Formula, Symmetry, Theory, Calculated E_gap [eV]
CdZn2Se3, I-4m2, HSE06@PBE, 1.9
tetragonal AgCa, "P4/mmm, tetragonal", r²SCAN, 0.0
tetragonal AlCuAgTa, "P4mm, tetragonal", GGA-PBEsol, 0.0
CdCo2Ge, Fm-3m, r²SCAN, 0.0